Simulation summary

| Formula | System | Functional | Remark | ¹¹⁵In C_Q [MHz] |
|---|---|---|---|---|
| InGaZnO4 in the amorphous state | In atom (bonded to 5 O; 2.99 Å from the defect) at interstitial H (charge +1; as a hydroxyl; nearest metals Ga at 2.3 Å, Zn at 2.6 Å, In at 2.8 Å, In at 2.9 Å and In at 3.0 Å) | HSE06 on r2SCAN geometries | such values missed their lab check, which had only other elements; a learned potential made the glass; includes a lasting rearrangement of the glass | 248 |